We ran Tersoff (force field) on SiGe3 (P-4m2) (+2.4% biaxial strain in the (001) plane) and found that its lowest optical phonon at the zone centre (negative if imaginary) is 162.6 cm⁻¹.

We ran GGA-PBEsol on ordered Si$_{0.5}$Ge$_{0.5}$ (P-3m1, no. 164) ((0001)-plane biaxial strain: -2.4%) and found that its lowest optical phonon at the zone centre (negative if imaginary) is 52.60 cm⁻¹.

When ordered Mg$_{0.4}$Zn$_{0.6}$O (R3m, no. 160) is calculated with MACE-MPA-0 (machine-learned potential), the lowest optical phonon at the zone centre (negative if imaginary) is 63.74 cm⁻¹.

When EuGaO$_{3}$ (C2/m, no. 12) is calculated with GGA-PBEsol, the lowest optical phonon at the zone centre (negative if imaginary) is 97.18 cm⁻¹.

Experimentally, unstrained KO3Cl (monoclinic, P21/m) has a refractive index of 1.409 (at 589 nm, lower of two listed indices). When monoclinic KO$_{3}$Cl (P2$_{1}$/m, no. 11) ([100]–[010] shear strain: +1.5%) is calculated with GGA-PBEsol, the lowest optical phonon at the zone centre (negative if imaginary) is 51.92 cm⁻¹, the mean electronic relative permittivity is 2.313 and the long-wavelength refractive index (mean over directions) is 1.521.

We ran MACE-MPA-0 (machine-learned potential) on ZrNbO4 (P21) and found that its lowest optical phonon at the zone centre (negative if imaginary) is 103.3 cm⁻¹.

We ran GGA-PBEsol on ordered Ge$_{0.5}$Si$_{0.5}$O$_{2}$ (Cmmm, no. 65) ((001)-plane biaxial strain: +3%) and found that its lowest optical phonon at the zone centre (negative if imaginary) is 189.3 cm⁻¹ and its mean electronic relative permittivity is 3.962.

We ran GGA-PBEsol on a sheet of GaTe and found that its lowest optical phonon at the zone centre (negative if imaginary) is 43.27 cm⁻¹.

When Fe$_{2}$Pd (P-6m2, no. 187) is calculated with EAM (force field), the lowest optical phonon at the zone centre (negative if imaginary) is 45.36 cm⁻¹.

When CsCl-type CaTl ([001]–[110] shear strain: +1.12%) is calculated with r²SCAN, the lowest optical phonon at the zone centre (negative if imaginary) is 127.8 cm⁻¹.

When ScGaAlN$_{3}$ (I4mm, no. 107) is calculated with MACE-MPA-0 (machine-learned potential), the lowest optical phonon at the zone centre (negative if imaginary) is -107.5 cm⁻¹.

We ran GGA-PBEsol on LuIn$_{3}$ (Pm-3m, no. 221) and found that its lowest optical phonon at the zone centre (negative if imaginary) is 89.53 cm⁻¹.

We ran GGA-PBE on Rb$_{4}$SnS$_{4}$ (P-43m, no. 215) and found that its lowest optical phonon at the zone centre (negative if imaginary) is 30.96 cm⁻¹.

When ZrZn$_{3}$ (Pm-3m, no. 221) is calculated with GGA-PBEsol, the lowest optical phonon at the zone centre (negative if imaginary) is 114.6 cm⁻¹.

When Sc3GaN4 (Pm) is calculated with GGA-PBE, the lowest optical phonon at the zone centre (negative if imaginary) is 95.51 cm⁻¹.

When 2H-WSe$_{2}$ (P6$_{3}$/mmc, no. 194) (biaxially strained by -3.6% in the (0001) plane, cell otherwise fixed) is calculated with GFN1-xTB (tight binding), the lowest optical phonon at the zone centre (negative if imaginary) is 29.67 cm⁻¹.

We ran PET-OMAD-S (machine-learned potential) on VWO$_{5}$ (I4mm, no. 107) and found that its lowest optical phonon at the zone centre (negative if imaginary) is -186.3 cm⁻¹.

When GaAlN2 (R3m) is calculated with PET-OMat-S (machine-learned potential), the lowest optical phonon at the zone centre (negative if imaginary) is 178.7 cm⁻¹.

We ran rev-vdW-DF2 on W2SSeTe2 (No. 156) (under biaxial strain of +3% in the (0001) plane) and found that its lowest optical phonon at the zone centre (negative if imaginary) is 22.38 cm⁻¹.

We ran PET-OMat-S (machine-learned potential) on Heusler MnPd2Al (Fm-3m) and found that its lowest optical phonon at the zone centre (negative if imaginary) is 112.7 cm⁻¹.

We ran MACE-MPA-0+D3(BJ) (machine-learned potential) on Cd2SnZnO4 (Pm) and found that its lowest optical phonon at the zone centre (negative if imaginary) is 44.11 cm⁻¹.

When ZrNb$_{2}$TaN$_{4}$ (Cm, no. 8) is calculated with MACE-MPA-0 (machine-learned potential), the lowest optical phonon at the zone centre (negative if imaginary) is 97.58 cm⁻¹.

We ran PBE+D3(BJ) on NaHF$_{2}$ (R-3m, no. 166) (-3.6% strain along [0001], no Poisson relaxation) (remark: doubtful) and found that its lowest optical phonon at the zone centre (negative if imaginary) is 167.1 cm⁻¹.

When ordered AlSe$_{0.5}$S$_{0.5}$ (P-6m2, no. 187) ((0001)-plane biaxial strain: -0.8%) is calculated with PBE+D3(BJ), the lowest optical phonon at the zone centre (negative if imaginary) is 25.59 cm⁻¹.